First-principles data

We ran r²SCAN on N on S's site next to N on S's site in 2H-MoS2 (space group P63/mmc) (2H polytype, at the measured lattice, charge 0) and found that its Bader charge of Mo (mean over 3 atoms 1.9 Å from the defect's centre) is 1.48 e, its Bader charge of S (mean over 11 atoms 3.5 Å from the defect's centre) is -0.64 e, its Bader charge of Mo (mean over 5 atoms 4.8 Å from the defect's centre) is 1.25 e and its Bader charge of S (one atom 5.9 Å from the defect's centre) is -0.63 e.

We ran r2SCAN on r2SCAN+rVV10 geometries on a surface Mo atom (bonded to 10 Mo, and to Si of the adsorbate; level with the adsorbate-free surface's top heavy atom; one of 2 alike) beside the adsorbed product of the step SiMe3* → SiMe2* + Me* (earlier: SiMe3(NMe2) dissociates at its bond to NMe2) on clean (110) surface of molybdenum (areal coverage of 0.89 per square nanometer) (remark: the product may have lower forms) and found that its Bader charge of Mo (ground state) is -0.02 e and its Bader charge of Mo (with the core hole, counting its charge) is -0.49 e.